| crystal | system | functional | remark | in-plane IR intensity per cell (x + y) [km/mol] |
|---|---|---|---|---|
| (101) surface of α-cristobalite SiO2 with 4.9 NH2 groups per nm² | band of the rock of NH2 bonded to Hf and Si (one mode per cell) at the reacting site after the step N-H* + Hf(NEtMe)4 → N-Hf(NEtMe)3* + HNEtMe, simulation cell of 1.6 nm² | PBEsol | not checked against measurements; one of several forms of this termination; the product may have lower forms; less sure, as it couples to atoms that were held; rough, from few k-points | 16 |